First-principles data

At the DFT-PBEsol level, Au2AgAl (R-3m, #166) shows an orientationally averaged ρλ figure of merit of 13.52 10⁻¹⁶ Ω m², an in-plane ρλ product of 13.10 10⁻¹⁶ Ω m², a c-axis resistivity scaling figure of merit (ρ0λ) of 14.42 10⁻¹⁶ Ω m², a VRH Poisson's ratio of 0.410, a longitudinal acoustic velocity (polycrystalline average) of 3.473 km/s and a transverse acoustic velocity vT in polycrystalline form of 1.357 km/s.